1. Cs3Ho2Br9 in R-3c, rhombohedral: r2SCAN+rVV10 hole mass (in the ab plane) 1.8 m_e, hole mass (along c) 2.4 m_e
2. AlSiS3 in P-31m, trigonal: r2SCAN+rVV10 hole mass (in the ab plane) 2.2 m_e, hole mass (along c) 1.1 m_e
3. Cs2K4Cu2O5 in C2/m: r²SCAN hole mass (along b) 10 m_e, hole mass (at 17° from the normal to the bc plane) 11 m_e, hole mass (at 17° from c) 26 m_e
4. chiolite-type Na5Fe3F14 in P4/mnc, tetragonal: r2SCAN+U hole mass (along c) 40 m_e
5. Y6IrO12 in R-3, rhombohedral: r²SCAN hole mass (in the ab plane) 4.5 m_e, hole mass (along c) 6.5 m_e
6. CuAlTeSe in I212121, orthorhombic: r²SCAN hole mass (along c) 0.75 m_e, hole mass (along b) 0.80 m_e, hole mass (along a) 0.86 m_e
7. GdY7O12 in I212121, orthorhombic: r²SCAN hole mass (along c) 4.0 m_e, hole mass (along b) 7.5 m_e, hole mass (along a) 12 m_e
8. C6H10N8O12Sr in C2/c: r2SCAN+rVV10 hole mass (along b) 2.5 m_e, hole mass (at 4° from a) 23 m_e
9. Hf3Pd4Bi2Sb2 in I-42m: r²SCAN hole mass (in the ab plane) 0.35 m_e, hole mass (along c) 8.0 m_e
10. CeP2O6F2 in P-3m1, trigonal: r2SCAN+rVV10 hole mass (in the ab plane) 1.9 m_e, hole mass (along c) 6.9 m_e
11. Ni2Mn3Ti(PO4)6 in P1, triclinic: r2SCAN+U hole mass (at 2° from the normal to the ab plane) 4.8 m_e, hole mass (at 22° from b) 35 m_e
12. Na3PuO4 in Cmmm, orthorhombic: r²SCAN hole mass (along c) 3.1 m_e
13. Sr3In2As4 in C2/m, monoclinic: r2SCAN+rVV10 hole mass (along b) 0.19 m_e, hole mass (at 6° from a) 0.67 m_e, hole mass (at 6° from the normal to the ab plane) 7.6 m_e
14. KZn2Cl5 in P21/m, monoclinic: r2SCAN+rVV10 hole mass (at 6° from the normal to the ab plane) 3.4 m_e, hole mass (at 6° from a) 6.6 m_e, hole mass (along b) 29 m_e
15. KNa2Sn2Br7 in Imm2, orthorhombic: r2SCAN+rVV10 hole mass (along a) 0.12 m_e, hole mass (along c) 0.13 m_e
16. Zn3Cr4(PO4)6 in P-1, triclinic: r2SCAN+U hole mass (along a) 2.4 m_e